* K2CaZn2O4 in C2/m, #12: DFT (r2SCAN) energy above the convex hull 49 meV per atom, cohesive energy per atom 3.88 eV atom⁻¹, density 3.77 g/cc
* WTeSe3I in P-1, #2: r2SCAN+rVV10 theoretical SOC-corrected minimum direct gap 1.08 eV
* MnFe4B2P in I4/mcm, #140: DFT (r2SCAN) electric field gradient (EFG) Vzz at boron nuclei -0.18 ×10²¹ V/m², ηQ(B) 0.59, B NQCC (absolute value) 0.172 MHz, frequency of the uppermost B NQR line 0.091 MHz, electric field gradient (EFG) Vzz at phosphorus nuclei 1.62 ×10²¹ V/m², ηQ(P) 0.00
* Ca2RhIr3Ga4 in P-4m2, #115: DFT (r2SCAN) avg. Bader charge (Ca) 1.46 e, avg. Bader charge (Rh) -0.71 e, avg. Bader charge (Ir) -1.35 e, avg. Bader charge (Ga) 0.46 e
* ZnWN2 in P6_3/mmc, #194: DFT (r2SCAN) shear modulus G 126 GPa, elastic modulus 330 GPa, Poisson ratio 0.31, density 11.7 g/cc, hydrostatic bulk modulus 287 GPa, AU 1.6
* ZrNb2Al in Cmcm: DFT (r2SCAN) Al NQCC (absolute value) 5.72 MHz, frequency of the uppermost Al NQR line 1.67 MHz
* Sc3SbPO in P21/m: DFT (r2SCAN) electric field gradient (EFG) Vzz at antimony nuclei 8.27 ×10²¹ V/m², ηQ(Sb) 0.42, Sb NQCC (absolute value) 109 MHz, frequency of the uppermost Sb NQR line 31.6 MHz, electric field gradient (EFG) Vzz at phosphorus nuclei 0.84 ×10²¹ V/m², ηQ(P) 0.73
* Ag3Au in I4/mmm: DFT (r2SCAN) shear modulus G 29.8 GPa, elastic modulus 82.3 GPa, Poisson ratio 0.38, density 12.5 g/cc, hydrostatic bulk modulus 114 GPa, AU 1.2
* Al2Se2S in C2/m: r2SCAN+rVV10 shear modulus G 19.3 GPa, elastic modulus 48.5 GPa, Poisson ratio 0.25, density 3.57 g/cc, hydrostatic bulk modulus 27.6 GPa, AU 4.8
* BaSr6Ir in C2/c, #15: DFT (r2SCAN) heat of formation -0.1 eV atom⁻¹
* K3Ni2Cl7 in I4/mmm, #139: r2SCAN+U V/N 24 A^3/atom
* CrCo2Pd6 in Fmmm, #69: DFT (r2SCAN) μ0M 0.17 T, degree of spin polarisation at the Fermi energy -53 %
* Sc13Os3Br16 in Pnnm: r2SCAN+rVV10 N_3d(EF) of Sc in states/(eV·Sc atom) 0.59, N_5d(EF) of Os in states/(eV·Os atom) 0.044, N_4p(EF) of Br in states/(eV·Br atom) 0.046
* BiInSe3 in Cmc2_1, #36: r2SCAN+rVV10 hole DOS effective mass 1.5 m0, effective density of states for holes at T = 300 K 4.5e+19 per cm³, ΔE(VB1–VB2) 0.00 eV
* MnGaSi in I4/mmm: DFT (r2SCAN) per-atom electron population of the occupied Mn(3d) states 6.2, normalized first moment of the occupied Mn 3d projected density of states about EF -1.70 eV, per-atom electron population of the occupied Ga(4s) states 1.1, normalized first moment of the occupied Ga 4s projected density of states about EF -6.49 eV, per-atom electron population of the occupied Ga(4p) states 2.1, normalized first moment of the occupied Ga 4p projected density of states about EF -3.56 eV
* RbInSb in C2/m, #12: r2SCAN+rVV10 ΔE(VB1–VB2) 0.57 eV